* hydroxyl-covered (0001) face of alpha-Al2O3 bearing 15.3 bridged OH groups per square nanometre, surface O atom (bonded to H and 2 Al, and to Hf of the adsorbate; donating 2 H bonds to O; level with the adsorbate-free surface's top heavy atom) beside the adsorbed product of the step O-H* + HfI4 → O-HfI3* + HI, adsorbate coverage of 0.73 per nm²: r2SCAN+rVV10 (remark: the product may have lower forms) bond distance R(O–H) 0.99 Å, shortest O–Al bond 1.91 Å, O-Al bond length (max) 2.04 Å, oxygen–hafnium bond distance to the adsorbate 2.18 Å, H-to-acceptor separation in the shortest hydrogen bond donated to oxygen 2.05 Å
* α-cristobalite SiO2(101) surface with 4.9 single silanol groups per nm², surface O atom (bonded to H and Si, and to In of the adsorbate; 0.1 Å above the adsorbate-free surface's top heavy atom) beside intact adsorbed InMe2(OiPr), adsorbate coverage of 0.61 per nm²: r2SCAN+rVV10 (remark: at best metastable, as a reacted form is lower) bond distance R(O–H) 0.97 Å, bond distance R(O–Si) 1.66 Å, oxygen–indium bond distance to the adsorbate 2.37 Å
* hydroxylated (0001) slab of wurtzite ZnO (bridging OH: 5.6 nm⁻²), surface O atom (bonded to H and Zn, and to Sn of the adsorbate; 0.7 Å above the adsorbate-free surface's top heavy atom) beside the adsorbed product of the step O-Sn(OMe)3* + H2O → O-Sn(OH)(OMe)2* + MeOH (earlier: Sn(OMe)4 monomer binds at O-H and loses OMe as MeOH), adsorbate coverage of 0.92 per nm²: r2SCAN+rVV10 (remark: the slab has an unscreened polarization field; the product may have lower forms) bond distance R(O–H) 0.97 Å, bond distance R(O–Zn) 2.04 Å, oxygen–tin bond distance to the adsorbate 2.08 Å